{"formula": "a-SiO2 (4.1 OH/nm²)", "case": "reaction O-H* + InMe3 → O-InMe2* + CH4 (InMe3 = trimethylindium), 1.45 nm² of surface per supercell", "xc": "r2SCAN+rVV10", "remark": "this method missed its lab check on barriers; one patch of a glass that a learned potential made; the slab has a lower form", "activation energy from the adsorbed state [eV]": 0.23, "TS energy relative to separated reactants [eV]": -0.62}
{"formula": "a-Al2O3 (7.2 OH/nm²)", "case": "reaction O-H* + SiMe2(NMe2)2 → O-SiMe2(NMe2)* + HNMe2 (SiMe2(NMe2)2 = bis(dimethylamino)dimethylsilane), 1.11 nm² of surface per supercell", "xc": "r2SCAN+rVV10", "remark": "this method missed its lab check on barriers; a higher saddle may lie on the way; one patch of a glass that a learned potential made; the slab has a lower form", "activation energy from the adsorbed state [eV]": 0.86, "TS energy relative to separated reactants [eV]": -0.55}
{"formula": "amorphous SiCN:H with a hydrogen content of 39 at.% (simulation cell Si36N22C28H54)", "case": "reaction Si-N + HBr → Si-Br + H-N of one molecule with one Si-N bond, one representative bond, length 1.77 Å, reacting Si center with 3 N and 1 C neighbors, departing N with 3 Si at 118° and 122° relative to the bond", "xc": "r2SCAN on r2SCAN+rVV10 geometries", "remark": "barely checked against measurements; the glass is a bond-switching model; probably about 0.2 eV too low, to judge by coupled cluster on molecules; the highest of 2 saddles; the molecule is no longer intact at the start", "barrier height from the molecule's lowest-energy configuration adjacent to the bond [eV]": 0.87}
{"formula": "fivefold-coordinated site on the α-AlF3 (01-12) surface", "case": "ligand transfer F* + SnCl4 → Cl* + SnFCl3, which hands Cl to a top Al atom (originally bonded to 5 F), periodic surface cell, 1.92 nm² in area", "xc": "RPBE//r2SCAN+rVV10", "remark": "r2SCAN+rVV10 missed its lab check on barriers; no saddle was found; the ligand ends on another atom", "activation barrier relative to the adsorbed state [eV]": 0.52}
{"formula": "amorphous MoO3 with 4.1 OH per nm² (a model of molybdenum's native oxide)", "case": "reaction OH* + aniline → NHPh* + H2O, 1.46 nm² cell", "xc": "HSE06-D3(BJ)//r2SCAN+rVV10", "remark": "r2SCAN+rVV10 missed its lab check on barriers; an electron probably moves on adsorption; one patch of a glass that a learned potential made; the adsorbed molecule is an ion", "activation energy from the adsorbed state [eV]": 1.78}
{"formula": "otherwise clean Si(001)-(2×1) surface", "case": "reaction AlCl2* → AlCl* + Cl* (decomposition of an adsorbed fragment; the group's Cl moves to a surface Si atom that is two bonds from its site, and its Al atom bonds to a surface Si atom that is three or more bonds from its site) at the two atoms of one dimer (Si-AlCl2 and Si-Cl), slab model with a 2.36 nm² lateral cell", "xc": "r2SCAN+rVV10", "remark": "this method missed its lab check on barriers; the saddle may be that of another motion; the surface rearranged as it relaxed", "transition-state energy relative to an intermediate [eV]": 0.35, "ΔE‡_rev (referenced to an intermediate) [eV]": 0.35, "ΔE‡_overall, largest rise from any state to a subsequent one [eV]": 0.35}
{"formula": "bare Ru(0001)", "case": "reaction EtI → I* + C2H5* (EtI = iodoethane), 1.01 nm² cell", "xc": "RPBE//r2SCAN+rVV10", "remark": "r2SCAN+rVV10 missed its lab check on barriers", "activation energy from the adsorbed state [eV]": 0.19, "TS energy relative to separated reactants [eV]": -0.21}
{"formula": "clean InP (110)", "case": "reaction Zn(CH3)2(g) → ZnCH3* + CH3* (dissociative adsorption; ZnCH3 goes to the P atom and CH3 to the In atom) at two bonded surface atoms (bare In and bare P), slab model with a 1.47 nm² lateral cell", "xc": "RPBE//r2SCAN+rVV10", "remark": "r2SCAN+rVV10 missed its lab check on barriers", "activation barrier relative to the adsorbed state [eV]": 0.08, "transition state energy with respect to the isolated reactants [eV]": 0.40, "reverse barrier [eV]": 0.76, "ΔE‡_overall, largest rise from any state to a subsequent one [eV]": 0.40}
{"formula": "NH2/NH-terminated β-Si3N4(0001) (6.0 NH2 nm⁻², 6.0 NH nm⁻²)", "case": "reaction N-H* + MoCl5 → N-MoCl4* + HCl (first ligand exchange), slab model with a 1.50 nm² lateral cell", "xc": "r2SCAN+rVV10", "remark": "this method missed its lab check on barriers; a lower path may exist", "activation barrier relative to the adsorbed state [eV]": 0.42, "transition state energy with respect to the isolated reactants [eV]": -1.08, "ΔE‡_rev (referenced to an intermediate) [eV]": 0.28}
{"formula": "YF3(010)", "case": "ligand transfer F* + Hacac → acac* + HF, which hands acac to a top Y atom (originally bonded to 8 F), periodic surface cell, 1.66 nm² in area", "xc": "ωB97M-V//r2SCAN+rVV10", "remark": "r2SCAN+rVV10 missed its lab check on barriers", "activation barrier relative to the adsorbed state [eV]": 0.63, "TS energy relative to separated reactants [eV]": -0.80, "E_TS − E_products(ads) [eV]": 0.13, "overall barrier including desorption (largest rise from any state to a later one) [eV]": 1.30}
{"formula": "bare Mo(110)", "case": "reaction Mo(NMe2)4 → Mo(NMe2)3* + NMe2* (Mo(NMe2)4 = tetrakis(dimethylamido)molybdenum), 1.12 nm² cell", "xc": "r2SCAN+rVV10", "remark": "this method missed its lab check on barriers; a higher saddle may lie on the way; other bonds change too; the adsorbed molecule has a nearly broken bond", "activation energy from the adsorbed state [eV]": 0.05}
{"formula": "2×1 reconstruction of the clean Si(001) surface", "case": "reaction PH3(g) → PH2* + H* (dissociative adsorption) at the two atoms of one dimer (bare Ge and bare Ge), slab model with a 2.36 nm² lateral cell", "xc": "HSE06-D3(BJ)//r2SCAN+rVV10", "remark": "r2SCAN+rVV10 missed its lab check on barriers; the adsorbed state is at another site", "activation barrier relative to the adsorbed state [eV]": 1.19}
{"formula": "pristine (100) surface of TiN", "case": "reaction Hf(NMe2)4 → C8H23HfN4* + H* (by C-H scission, on the surface's metal atoms; Hf(NMe2)4 = tetrakis(dimethylamido)hafnium) at a full inhibitor layer of pyridine (bound by pyridine → C5H4N* + ½ H2; 4.5 per nm²), less one molecule per cell,, 1.78 nm² of surface per supercell", "xc": "rev-vdW-DF2//r2SCAN+rVV10", "remark": "not checked against measurements; a higher saddle may lie on the way; its electronic state is in doubt", "activation energy from the adsorbed state [eV]": 2.52}
{"formula": "NH2/NH3-terminated AlN(0001), with NH2 on 3/4 and NH3 on 1/4 of the topmost Al atoms", "case": "reaction NH2* + AcOH → OAc* + NH3 (AcOH = acetic acid), 1.00 nm² of surface per supercell", "xc": "ωB97M-V//r2SCAN+rVV10", "remark": "r2SCAN+rVV10 missed its lab check on barriers; a lower path may exist; the polar slab has an unscreened field", "activation energy from the adsorbed state [eV]": 2.76, "TS energy relative to separated reactants [eV]": 2.20, "maximum barrier from a local minimum on the reaction path [eV]": 2.84}
{"formula": "amorphous SrTiO3 network", "case": "reaction Ti-O + H2O → Ti-OH + H-O of one molecule with one Ti-O bond, one representative 1.87 Å bond forming angles of 89°, 91° and 136° at O, with 4 O ligands on the attacked Ti and 2 Ti and 2 Sr on the leaving O", "xc": "rev-vdW-DF2 on r2SCAN+rVV10 geometries", "remark": "barely checked against measurements; a learned potential made the glass; other bonds change too; probably about 0.2 eV too low, to judge by coupled cluster on molecules; the search is unsure in glasses with a metal; includes the molecule's move from another atom, where it may react more easily; leaves out any barrier to the bond's final parting; a higher saddle may lie on the way", "barrier height from the molecule's lowest-energy configuration adjacent to the bond [eV]": 0.40}
{"formula": "clean Si(001)-2×1, with its top layer of As", "case": "reaction 2 As (top layer) → As2(g) + a dimer vacancy (desorption of a group V dimer) at the two atoms of one dimer (bare As and bare As), 2.36 nm² cell", "xc": "r2SCAN+rVV10", "remark": "not checked against measurements; for the first to leave a perfect terrace; its electronic state is in doubt; no saddle was found", "activation barrier [eV]": 6.53}
{"formula": "a-InGaZnO4 with 6.9 OH/nm²", "case": "reaction O-H* + O-BCl2* → (O)2BCl* + HCl (later ligand exchange; following O-H* + BCl3 → O-BCl2* + HCl; the grafted B is bonded to one O and one OH of the surface), slab model with a 1.16 nm² lateral cell", "xc": "HSE06-D3(BJ)//r2SCAN+rVV10", "remark": "r2SCAN+rVV10 missed its lab check on barriers; a higher saddle may lie on the way; no saddle was found; one patch of a glass that a learned potential made", "E_a from the start of the path [eV]": 1.53}
{"formula": "hydroxylated monoclinic ZrO2(-111) facet bearing 4.5 bridging OH groups per square nanometer", "case": "reaction O-H* + Hf(NMe2)4 → O-Hf(NMe2)3* + HNMe2 (Hf(NMe2)4 = tetrakis(dimethylamido)hafnium), 1.33 nm² of surface per supercell", "xc": "rev-vdW-DF2//r2SCAN+rVV10", "remark": "r2SCAN+rVV10 missed its lab check on barriers; includes a rearrangement of the surface", "activation energy from the adsorbed state [eV]": 0.47}
{"formula": "otherwise hydrogen-covered (0001) face of GaN subjected to +3.0% strain parallel to the surface", "case": "reaction NH2* + H* → NH3(g) (recombinative desorption) at two neighbouring top atoms (Ga-NH2 and Ga-H), three out of four top-layer atoms carry H, 1.11 nm² simulation cell", "xc": "RPBE//r2SCAN+rVV10", "remark": "r2SCAN+rVV10 missed its lab check on barriers", "activation barrier [eV]": 1.16, "barrier for the back reaction of the adsorbed products [eV]": 0.59, "overall energy barrier including desorption (largest rise from any state to a later one) [eV]": 1.70}
{"formula": "amorphous HfO2 with 6.7 OH per nm², carrying the product of MoOCl4 → MoOCl3* + Cl*", "case": "reaction MoOCl3* + H2 → MoHCl3(OH)* (with further changes of bonds), 1.19 nm² cell", "xc": "ωB97M-V//r2SCAN+rVV10", "remark": "not checked against measurements; one patch of a glass that a learned potential made; other bonds change too; the precursor's own reaction is doubtful; the reference surface relaxed to a lower form", "activation energy from the adsorbed state [eV]": 2.06, "TS energy relative to separated reactants [eV]": 2.03, "reaction energy from the separated reactants to the adsorbed products, with the surface annealed [eV]": -0.09}
{"formula": "pristine (101) facet of anatase TiO2", "case": "etch step HF(g) → F (on 1 Ti) + H (on 1 O) (HF splitting its H-F bond, starting over Ti and O), periodic surface cell, 1.16 nm² in area", "xc": "r2SCAN+rVV10", "remark": "not checked against measurements", "activation barrier relative to the adsorbed state [eV]": 0.15, "TS energy relative to separated reactants [eV]": -0.55, "reverse barrier [eV]": 0.68}
{"formula": "amorphous HfSiO4 network", "case": "reaction Si-O + H2O → Si-OH + H-O of one molecule with one Si-O bond, one bond chosen for product stability, 1.68 Å long, coordination 4 O at the attacked Si and 2 Si at the leaving O, angle at that O 130°", "xc": "r2SCAN on r2SCAN+rVV10 geometries", "remark": "barely checked against measurements; a learned potential made the glass; other bonds change too; probably about 0.2 eV too low, to judge by coupled cluster on molecules; the search is unsure in glasses with a metal; includes the molecule's move from another atom, where it may react more easily", "barrier height from the molecule's lowest-energy configuration adjacent to the bond [eV]": 3.16}
{"formula": "H-covered Si(001)-2×1, strained by −1.5% in its plane", "case": "reaction C (second layer) + Si (top layer) → C (top layer) + Si (second layer) (direct exchange between the top two layers; the two bonded atoms swap places directly, with no adatom or vacancy to help), 2.29 nm² cell", "xc": "rev-vdW-DF2//r2SCAN+rVV10", "remark": "not checked against measurements; a spin crossing wasn't calculated; a structure isn't fully relaxed; its electronic state is in doubt", "activation barrier [eV]": 2.91, "reverse barrier [eV]": 3.18}
{"formula": "clean Al(111)", "case": "reaction Ru(dmbd)(CO)3 → Ru(dmbd)(CO)2* + CO* (dissociative adsorption; dmbd = 2,3-dimethylbutadiene), slab model with a 1.10 nm² lateral cell", "xc": "r2SCAN+rVV10", "remark": "this method missed its lab check on barriers; a higher saddle may lie on the way", "activation barrier relative to the adsorbed state [eV]": 0.53, "transition state energy with respect to the isolated reactants [eV]": 0.13, "reverse barrier [eV]": 0.55, "ΔE‡_overall, largest rise from any state to a subsequent one [eV]": 0.53}